r2SCANh predicts that trigonal InAl2As3 (P3m1) has a static dielectric constant of 11.0.